{"compound": "ScCo4Si2", "space_group": "P42/mnm", "method": "r2SCAN meta-GGA", "spin-wave stiffness coefficient [meV Å²]": 515, "exchange stiffness coefficient [pJ/m]": 13}
{"compound": "Tl6RuO6", "space_group": "R-3", "method": "r2SCAN meta-GGA", "spin-wave stiffness coefficient [meV Å²]": 912, "exchange stiffness coefficient [pJ/m]": 3.1}
{"compound": "CsCr2SnO8", "space_group": "C2/m", "method": "r2SCAN meta-GGA", "spin-wave stiffness coefficient [meV Å²]": 114, "exchange stiffness coefficient [pJ/m]": 0.22}
{"compound": "LaCu3Ru4O12", "space_group": "Im-3", "method": "r2SCAN meta-GGA", "spin-wave stiffness coefficient [meV Å²]": 500, "exchange stiffness coefficient [pJ/m]": 3.8}
{"compound": "Ti2Ir3Sn2", "space_group": "R3m", "method": "r2SCAN meta-GGA", "spin-wave stiffness coefficient [meV Å²]": 907, "exchange stiffness coefficient [pJ/m]": 3.0}
{"compound": "Zr6CoCu", "space_group": "I4/mmm", "method": "r2SCAN meta-GGA", "spin-wave stiffness coefficient [meV Å²]": 876, "exchange stiffness coefficient [pJ/m]": 2.4}
{"compound": "TiNiP", "space_group": "P-62m", "method": "r2SCAN meta-GGA", "spin-wave stiffness coefficient [meV Å²]": 408, "exchange stiffness coefficient [pJ/m]": 2.0}
{"compound": "LiPtTeO6", "space_group": "P-31c", "method": "r2SCAN meta-GGA", "spin-wave stiffness coefficient [meV Å²]": 317, "exchange stiffness coefficient [pJ/m]": 1.2}
{"compound": "YCu3Ti4O12", "space_group": "Im-3", "method": "r2SCAN meta-GGA", "spin-wave stiffness coefficient [meV Å²]": 499, "exchange stiffness coefficient [pJ/m]": 2.0}
{"compound": "KNiTc2O8", "space_group": "C2/m", "method": "r2SCAN meta-GGA", "spin-wave stiffness coefficient [meV Å²]": 362, "exchange stiffness coefficient [pJ/m]": 0.76}
{"compound": "CsCr(PO4)2", "space_group": "C2/m", "method": "r2SCAN meta-GGA", "spin-wave stiffness coefficient [meV Å²]": 265, "exchange stiffness coefficient [pJ/m]": 0.59}
{"compound": "ZrCo2Pt", "space_group": "P4/mmm", "method": "r2SCAN meta-GGA", "spin-wave stiffness coefficient [meV Å²]": 251, "exchange stiffness coefficient [pJ/m]": 3.2}
{"compound": "Ca2MnRhO6", "space_group": "C2/m", "method": "r2SCAN meta-GGA", "spin-wave stiffness coefficient [meV Å²]": 224, "exchange stiffness coefficient [pJ/m]": 3.3}
{"compound": "ZrCo4Sn", "space_group": "F-43m", "method": "r2SCAN meta-GGA", "spin-wave stiffness coefficient [meV Å²]": 615, "exchange stiffness coefficient [pJ/m]": 18}
{"compound": "NaSrCd2F8", "space_group": "Pmmm", "method": "r2SCAN meta-GGA", "spin-wave stiffness coefficient [meV Å²]": 338, "exchange stiffness coefficient [pJ/m]": 0.82}
{"compound": "V2MoMn", "space_group": "Fm-3m", "method": "r2SCAN meta-GGA", "spin-wave stiffness coefficient [meV Å²]": 7340, "exchange stiffness coefficient [pJ/m]": 26}
{"compound": "Li3Ca2PtO6", "space_group": "C2/m", "method": "r2SCAN meta-GGA", "spin-wave stiffness coefficient [meV Å²]": 107, "exchange stiffness coefficient [pJ/m]": 0.32}
{"compound": "Cr2ZrTaO8", "space_group": "Cmmm", "method": "r2SCAN meta-GGA", "spin-wave stiffness coefficient [meV Å²]": 223, "exchange stiffness coefficient [pJ/m]": 3.4}
{"compound": "SrIrO3", "space_group": "C2/c", "method": "r2SCAN meta-GGA", "spin-wave stiffness coefficient [meV Å²]": 315, "exchange stiffness coefficient [pJ/m]": 2.0}
{"compound": "TaV6Ru5", "space_group": "Immm", "method": "r2SCAN meta-GGA", "spin-wave stiffness coefficient [meV Å²]": 1280, "exchange stiffness coefficient [pJ/m]": 6.2}
{"compound": "La2Mg4CoPt", "space_group": "Amm2", "method": "r2SCAN meta-GGA", "spin-wave stiffness coefficient [meV Å²]": 674, "exchange stiffness coefficient [pJ/m]": 1.9}
{"compound": "ScTaCo4", "space_group": "F-43m", "method": "r2SCAN meta-GGA", "spin-wave stiffness coefficient [meV Å²]": 341, "exchange stiffness coefficient [pJ/m]": 7.4}